Computed values

Q: What does PET-MAD-S 1.6 (machine-learned potential) give for a sheet of Re2Se3S (+1.5% biaxial strain in its plane)?
A: The strain energy Es is 6.545 meV/atom and the mean in-plane 2D stress (positive = tensile) is 2.167 N/m.

Task: estimate the MACE-MPA-0 (machine-learned potential) result for TiTaC2 (#123) (+2% uniaxial strain along [100]).
Answer: strain energy Es 6.611 meV/atom and tension-positive uniaxial stress 9.834 GPa

Task: estimate the DFT-PBEsol result for Mg3ZnS4 (#12) (-1.2% biaxial strain in the (010) plane).
Answer: strain energy Es 2.822 meV/atom and average in-plane stress (tensile positive) -2.143 GPa

Q: What does DFT (LDA) give for TiMoS2Se2 (#156) (+1.5% uniaxial strain along [11-20])?
A: The strain energy Es is 2.037 meV/atom and the tension-positive uniaxial stress is 2.275 GPa.

Task: estimate the DFT-PBE result for Cd2SeTe (R3m) (+2% biaxial strain in the (0001) plane).
Answer: strain energy Es 5.600 meV/atom and average in-plane stress (tensile positive) 1.333 GPa

Task: estimate the PET-OMAD-S (machine-learned potential) result for WCrO6 (#4) (+5.4% shear strain between [001] and [100]).
Answer: strain energy Es 6.177 meV/atom and τ 2.836 GPa

Q: What does RPBE give for MgSnCSe (R3m) (-1.6% uniaxial strain along [11-20])?
A: The strain energy Es is 1.231 meV/atom and the tension-positive uniaxial stress is -1.093 GPa.

Task: estimate the DFT (LDA) result for tetragonal perovskite PbTiO3 (-1% biaxial strain in the (001) plane).
Answer: strain energy Es 1.493 meV/atom and average in-plane stress (tensile positive) -1.810 GPa

Q: What does Tersoff (force field) give for Ge3Si5 (#38) (+1% biaxial strain in the (100) plane)?
A: The strain energy Es is 2.478 meV/atom and the average in-plane stress (tensile positive) is 1.865 GPa.

Task: estimate the SevenNet-0+D3(BJ) (machine-learned potential) result for CdMnTe2 (#8) (+0.75% shear strain between [100] and [010]).
Answer: strain energy Es 0.021 meV/atom and τ 0.024 GPa

Task: estimate the DFT (LDA) result for Ca3GeS (#74) (-3% uniaxial strain along [010]).
Answer: strain energy Es 4.273 meV/atom and tension-positive uniaxial stress -1.745 GPa

Task: estimate the DFT-PBE result for layered LiNbO2 (+1% biaxial strain in the (0001) plane).
Answer: strain energy Es 2.787 meV/atom and average in-plane stress (tensile positive) 4.968 GPa

Task: estimate the DFT-PBE result for Ge-III (+2.4% uniaxial strain along [110], other dimensions held).
Answer: strain energy Es 4.269 meV/atom and tension-positive uniaxial stress 2.605 GPa

Task: estimate the DFT-PBEsol result for CdHgZn2S4 (#156) (+1.2% biaxial strain in the (0001) plane).
Answer: strain energy Es 1.973 meV/atom and average in-plane stress (tensile positive) 1.308 GPa

Q: What does MACE-MPA-0+D3(BJ) (machine-learned potential) give for HfZrS2Se2 (P-3m1) (+3% uniaxial strain along [1-100], other dimensions held)?
A: The strain energy Es is 7.824 meV/atom and the tension-positive uniaxial stress is 3.439 GPa.

Task: estimate the PET-OMat-S (machine-learned potential) result for Pd5Al3 (#55) (+3% biaxial strain in the (010) plane).
Answer: strain energy Es 16.19 meV/atom and average in-plane stress (tensile positive) 5.447 GPa

Q: What does PET-OMat-S (machine-learned potential) give for CaCu5 (P6/mmm) (+1% biaxial strain in the (11-20) plane)?
A: The strain energy Es is 1.369 meV/atom and the average in-plane stress (tensile positive) is 1.442 GPa.

Task: estimate the SevenNet-l3i5+D3(BJ) (machine-learned potential) result for NaBaCeSbO6 (#216) (-1% uniaxial strain along [111]).
Answer: strain energy Es 0.365 meV/atom and tension-positive uniaxial stress -1.037 GPa

Q: What does Tersoff (force field) give for Ge9Si5 (#160) (+1.6% biaxial strain in the (0001) plane, other dimensions held)?
A: The strain energy Es is 7.067 meV/atom and the average in-plane stress (tensile positive) is 3.157 GPa.

Q: What does MEAM (force field) give for Fe3CoNi (#42) (-2.4% biaxial strain in the (100) plane)?
A: The strain energy Es is 2.188 meV/atom and the average in-plane stress (tensile positive) is -0.797 GPa.

Q: What does DFT-r2SCAN give for a sheet of SnSe (-2% biaxial strain in its plane) (remark: doubtful: it relaxed to a cell whose proportions differ from the given one's by over 8%)?
A: The strain energy Es is 5.656 meV/atom and the mean in-plane 2D stress (positive = tensile) is -0.975 N/m.

Task: estimate the AM05 result for SiC (#166) (+0.8% uniaxial strain along [11-20]).
Answer: strain energy Es 0.948 meV/atom and tension-positive uniaxial stress 3.448 GPa

Task: estimate the PET-OMat-S (machine-learned potential) result for Cu2Cd3P10 (#160) (-1% uniaxial strain along [1-100]).
Answer: strain energy Es 0.648 meV/atom and tension-positive uniaxial stress -1.076 GPa

Task: estimate the DFT-PBE result for beta-cristobalite SiO2 (#227) (-2.4% uniaxial strain along [111]).
Answer: strain energy Es 6.674 meV/atom and tension-positive uniaxial stress -4.912 GPa